Simulation summary

Formula; Space group; System; Functional; Remark; Result
m-HfO2; -; pair made of aluminum at the hafnium position and nitrogen at the oxygen position (AlHf–NO), charge +1, spin 1/2, on the O site with 3 Hf at a mean 2.08 Å, about C1 symmetry, nucleus: O with 1 N at 1.37 Å and 2 Hf at 2.06 to 2.18 Å, 1.37 Å from the atom with the most spin; r2SCAN on HSE06 geometries; "this charge is never the stable one; in a test radical the isotropic part was over 25% off the all-electron value"; "¹⁷O isotropic hyperfine coupling constant -28.8 MHz; A_dip(¹⁷O) (A∥ = A_iso + 2A_dip) -29.0 MHz"
WC-type TaN; -; carbon interstitial (C_{i}), in the lowest-energy configuration along its migration path; PBEsol; "a rival form or path lies close; a doubtful electronic state; not checked against measurements"; "P_min, lowest principal value of the elastic dipole tensor P_ij (P > 0 for expansion) 23.6 eV; intermediate eigenvalue of the elastic dipole tensor (positive for lattice expansion) 23.6 eV; largest principal value of the elastic dipole tensor (positive for lattice expansion) 37.5 eV"
amorphous mixed oxide of indium, gallium and zinc in the atomic proportions 4:2:3; -; O atom (bonded to 2 In and 2 Zn at 1.95 to 2.24 Å), pristine, quenched model 2; LAK on r2SCAN geometries; "such values missed their lab check; a learned potential made the glass"; ¹⁷O quadrupole coupling constant (C_Q) 1.46 MHz
reaction CoI(CO)2(g) + e⁻ → CoI(CO)⁺(g) + CO(g) + 2e⁻; -; -; B2GP-PLYP-D3(BJ)//ωB97X-D3(BJ); "not checked against measurements; a ground state's spin is unsure"; thermochemical threshold E_th(0 K) 10.02 eV
clean RuAl(110); -; "C atom (bonded to 3 H and N; one of 2 alike) of intact adsorbed HNMe2, adsorbed at a surface density of 1.00 × 10¹⁴ per cm²"; r2SCAN on r2SCAN+rVV10 geometries; -; "initial-state Bader charge of C (no core hole) 0.33 e; C Bader charge (core-hole state, incl. hole charge) -0.80 e; screening electrons gained by the adsorbate with the core hole (Bader count, which overstates charge transfer) 0.37"
α-quartz SiO2(0001) with 9.7 geminal silanols per nm², after replacing 0.7 OH per nm² by F; -; reaction OH(surface) + HF(g) → F(surface) + H2O(g), A = 1.44 nm² per surface cell; r2SCAN+rVV10; not checked against measurements; integral reaction energy at this coverage, averaged from zero coverage -0.11 eV
Y,Ti-codoped polar orthorhombic (Pca2_1) Hf0.5Zr0.5O2 with Y on 12.5% and Ti on 6.25% of the cation sites and compensating vacancies on 3.12% of the O sites; -; 0 GPa, Hf13Zr13Y4Ti2O62 quasirandom supercell, single configuration; r2SCAN+rVV10; not checked against measurements; "B_H 211 GPa; polycrystalline shear modulus in the Hill approximation 91 GPa"
TaC; Fm-3m, No. 225; random distribution of H on the C sublattice, C-site fraction 24%, overall site fraction 12.0/100; PBEsol; -; "rms displacement u_rms of atoms from their lattice sites 0.06 Å; largest principal strain against the perfect crystal at equal volume (in any cell, uncertain by up to 2 points) 0.2 %"
gas-phase dissociative ionization e⁻ + BH3(SMe2) → BH2(SMe2)⁺ + H + 2 e⁻; -; -; B2GP-PLYP-D3(BJ)//ωB97X-D3(BJ); not checked against measurements; thermochemical threshold E_th(0 K) 9.72 eV
monoclinic ZrO2; -; rhodium at the zirconium position (RhZr), total spin moment of 1 μB in the -2 charge state and 0 μB in the -3 charge state; DD-r2SCAN; one charge is never the lowest (negative U); "mass-weighted atomic displacement between the relaxed -2 and -3 charge states 2.43 amu^½ Å; largest atomic displacement between the -2 and -3 charge states 0.20 Å"
C; Fd-3m, No. 227; bromine hopping between interstitial positions, path: the lowest for long-range travel, charge +1; r2SCAN; this method missed its lab check; "energy barrier to migration with the cell volume changed hydrostatically by -1.5% 5.969 eV; energy barrier to migration with the cell volume changed hydrostatically by +1.5% 5.951 eV; diffusion barrier with -2% equibiaxial strain applied in the (001) plane (most favourable orientation) 6.129 eV; diffusion barrier with +2% equibiaxial strain applied in the (001) plane (most favourable orientation) 6.140 eV; lowest migration barrier over all orientations with uniaxial stress along [110] giving -1% strain 5.897 eV; lowest migration barrier over all orientations with uniaxial stress along [110] giving +1% strain 5.999 eV"
amorphous In-Ga oxide (In:Ga = 3:1); -; O atom (bonded to 4 In at 2.09 to 2.24 Å), defect-free, quenched sample 2; r2SCAN; "such values missed their lab check; a learned potential made the glass"; "¹⁷O quadrupole coupling constant (C_Q) 2.94 MHz; electric-field-gradient (EFG) asymmetry η 0.45"
dissociation of adsorbed C2H2 into 2 adsorbed CH on Rh(111) at an I precoverage of 4.0 nm⁻²; -; lateral cell area: 1.01 nm²; optB88-vdW//rev-vdW-DF2; "the same calculation in rev-vdW-DF2 missed its lab check on clean surfaces' barriers; only an estimate, as no saddle converged"; "forward barrier E_a,fwd, referenced to the adsorbed reactant 0.57 eV; reverse activation energy relative to the separately adsorbed products 0.97 eV"
monoclinic Ga2O3; -; zirconium at the gallium position (ZrGa), charge +1, on the Ga site with 6 O at 1.94 to 2.07 Å, atom: O with 2 Ga at 1.86 to 1.98 Å and 1 Zr at 2.02 Å, 2.0 Å from the defect; r2SCAN; -; "ground-state partial charge on oxygen from Bader analysis -1.30 e; Bader charge difference Δq of O (defective minus pristine crystal) 0.00 e"
Co-for-Pt substitution in a freestanding 1T-phase PtSe2 monolayer; -; -; dielectric-dependent range-separated hybrid r2SCAN; such values missed their lab check; "charge-state transition level (−1/0) referenced to the VBM 1.14 eV; charge-state transition level (−1/0) under the CBM 1.33 eV; absolute (0/-1) transition level (vacuum level = 0) -5.30 eV"
non-crystalline InGaZnO4 with 6.9 surface OH groups per square nanometer; -; inhibitor layer of butanethiol (bound by BuSH + OH* → C4H9S* + H2O), slab cell with a surface area of 1.16 nm²; optB88-vdW//r2SCAN+rVV10; "r2SCAN+rVV10 missed its lab check on layers' densities and losses; one patch of a glass that a learned potential made; the slab has a lower form"; saturation packing density, limited by available sites or by a loss of over 1.0 eV in energy gain relative to the first molecule 6.0 molecules per nm²
Si(100)-(2×1) with two H atoms per dimer, one at each end; -; "In atom (in CH3In; bonded to C, and to 2 Si of the surface) of reacted InMe3 (split into CH3In (on Si) and 2 × CH3 (on Si)), adsorbed at a surface density of 0.85 × 10¹⁴ per cm²"; r2SCAN ΔSCF on r2SCAN+rVV10 geometries; "not checked against measurements; other products may be lower"; "ΔBE(In 3d5/2) vs. In bonded to 3 C in InMe3(g) -1.36 eV; initial-state part of the In 3d5/2 shift (relative to In bonded to 3 C in gaseous InMe3) 1.13 eV; final-state (screening) part of the In 3d5/2 shift (relative to In bonded to 3 C in gaseous InMe3) -2.49 eV"
Pt adatom on free-standing bicrystalline graphene with a pentagon-heptagon tilt boundary, θ = 21.8°; -; -; HSE06+rVV10 on r2SCAN+rVV10 geometries; "not checked against measurements; assumes that the spin changes freely"; through-sheet diffusion barrier from where the atom lands 5.63 eV
HfZrO4; Pc; Ga on Hf's site, polar orthorhombic phase, Hf and Zr in alternate (001) planes, charge 0, spin 1/2, about C1 symmetry, nucleus: Hf with 7 O at 2.03 to 2.28 Å, 3.77 Å from the atom with the most spin; r2SCAN on HSE06 geometries; "a lower, rearranged state exists; the isotropic part lacks core polarization"; "Hf-177 isotropic HFCC -4.42 MHz; b(¹⁷⁷Hf) in A∥ = a + 2b 0.08 MHz"
(0001) face of ruthenium with 25% of its hcp hollows filled by oxygen in a 2×2 superstructure; -; "Cl atom (in Cl2Si; bonded to Si, and to Ru of the surface) of reacted SiCl4 (split into Cl2Si (on O and Ru) and 2 × Cl (on Ru)), adsorbed at a surface density of 0.99 × 10¹⁴ per cm²"; r2SCAN on r2SCAN+rVV10 geometries; other products may be lower; "initial-state Bader charge of Cl (no core hole) -0.65 e; Cl Bader charge (core-hole state, incl. hole charge) -0.06 e; screening electrons gained by the adsorbate with the core hole (Bader count, which overstates charge transfer) 0.67"
clean TiN(100); -; "surface N atom (bonded to 5 Ti, and to Ru of the adsorbate; 0.1 Å below the adsorbate-free surface's top heavy atom) beside intact adsorbed (benzene)(1,3-cyclohexadiene)ruthenium, adsorbed at a surface density of 0.86 × 10¹⁴ per cm²"; r2SCAN on r2SCAN+rVV10 geometries; partly dissociated, with a bond stretched by over 18%; "initial-state Bader charge of N (no core hole) -1.67 e; N Bader charge (core-hole state, incl. hole charge) -1.43 e"
bond cleavage in NH2N* yielding NHN* and H* on the Mo/N-terminated (001) facet of β-phase Mo2N; -; -; r2SCAN+rVV10//rev-vdW-DF2; the same calculation in rev-vdW-DF2 missed its lab check; forward barrier E_a,fwd, referenced to the adsorbed reactant 0.80 eV
PtSe2 (top)/HfS2 (bottom) bilayer with antiparallel alignment and AbC AcB stacking; -; bottom-up stacking notation, uppercase anions, strained into a commensurate 1×1 cell; optB86b-vdW; not checked against measurements; computed bandgap energy 0.43 eV
bare Cu(111); -; "surface Cu atom (bonded to 9 Cu, and to C and W of the adsorbate; 0.1 Å above the adsorbate-free surface's top heavy atom; one of 2 alike) beside reacted W(CO)6 (split into C5O5W (on Cu) and CO (on Cu)), coverage 1.14 per nm²"; r2SCAN on r2SCAN+rVV10 geometries; other products may be lower; "initial-state Bader charge of Cu (no core hole) 0.00 e; Cu Bader charge (core-hole state, incl. hole charge) 0.51 e"